DFT results

- clean Ru(0001) vs. β-Si₃N₄(0001) (6.0 OH/nm², 6.0 NH/nm²), initial uptake of bis(ethylcyclopentadienyl)ruthenium after the inhibitor butanal (100 Pa; a layer with a one-molecule gap in each cell wherever it stays), precursor partial pressure 10 Pa: transition-state theory on r²SCAN+rVV10 (no better than guessing on published processes) (remark: this method missed its lab check on sticking probabilities; first steps on ideal surfaces, not a film's selectivity; the slab has a lower form; this approach missed its lab check on selectivity; uptake on Ru(0001) may be too high) lg of the uptake rate on Ru(0001) relative to that on hydroxylated Si₃N₄, at 150 °C 23.1, lg of the uptake rate on Ru(0001) relative to that on hydroxylated Si₃N₄, at 250 °C 18.5, lg of the uptake rate on Ru(0001) relative to that on hydroxylated Si₃N₄, at 350 °C 15.3